| compound | case | method | remark | result |
|---|---|---|---|---|
| amorphous-phase Al2SiO5 | one H2 molecule, at the minimum-energy site of one simulation cell, centre 2.68 Å from the closest atom of the guest-free glass, closest contact H···O = 2.50 Å | r2SCAN on r2SCAN+rVV10 geometries | not checked against measurements; a learned potential made the glass | solution energy (from the free gas, negative if bound) -0.02 eV |
| Rh_Pt defect in a free-standing 1T-PtS2 monolayer | - | hybrid DFT (HSE06) | the spin is unsure; such sites, shapes and spins missed their lab check | net spin moment (charge +1) 2 μB |
| the gas-phase dissociation TiCp(NMe2)⁻ → Ti(NMe2) + Cp⁻ | - | ωB97M-V//ωB97X-D3(BJ) | not checked against measurements; a ground state's spin is unsure; more diffuse functions might bind the anion more | dissociation energy at 0 K 2.61 eV |
| O in place of one Ni atom in the top plane of the Ni-terminated δ-Ni2Si(100) surface | axes b < a < c, O relaxes off the site | rev-vdW-DF2 | this method missed its lab check on pure metals; the clean slab may be magnetic | substitution energy (O taken from gaseous H2O minus H2, Ni returned to ferromagnetic solid Ni) 0.36 eV |